When As substituting for Si at the Σ3 (112)[1-10] symmetric tilt grain boundary in diamond-cubic Si (in charge state 0, with 1.45 nm² of boundary area per solute atom) is calculated with DFT-HSE06 (remark: not checked against measurements; a carrier is delocalized, so it depends on the cell's size), the segregation energy from a substitutional site in bulk Si (negative if bound) (most stable site) is -0.13 eV.